Computed values

## CaAl2Si2-type BaCd2As2 (space group P-3m1)
PET-OMAD-S (machine-learned potential) results
remark: without LO-TO splitting
top zone-centre optical mode: 161 cm-1

## W7Ta (space group Pm-3)
GFN1-xTB (tight binding) results
remark: without LO-TO splitting
top zone-centre optical mode: 401 cm-1